First-principles data

At the DFT-r2SCAN level, U3Si (triuranium silicide) (I4/mcm) ((100) plane strained biaxially by +3.6%, remaining dimensions unchanged) shows a theoretical band gap of 0.00 eV. Experiment gives unstrained U3Si (I4/mcm) a band gap of 0 eV (metallic, no gap).
At the HISS level, RhMn3Ag2 (Pm) shows a theoretical band gap of 0.00 eV.
At the sX-LDA level, HRhS2 (Pmn2_1) (under biaxial strain of -1.6% in the (010) plane) (remark: doubtful: the k-points may have missed a band edge, or a crossing of bands) shows a theoretical band gap of 1.41 eV.
At the optB86b-vdW level, Ca2LaInSi (I4mm) shows a theoretical band gap of 0.00 eV.
At the vdW-DF-C09 level, Sc2InSe (R-3m) (+3% [11-20] uniaxial strain) shows a theoretical band gap of 0.00 eV.
At the evGW0@r2SCAN level, K2TaNbO6 (Cm) shows a theoretical band gap of 3.76 eV. As measured, KTa0.5Nb0.5O3 (alloy) has a band gap of 3.6 eV.
According to DFT-r2SCAN, ZrIrCo (Imma) (under biaxial strain of -1% in the (010) plane) has a theoretical band gap of 0.00 eV.
According to r2SCAN+D3(BJ), Sc4Bi2SeS (I-4m2) has a theoretical band gap of 0.00 eV.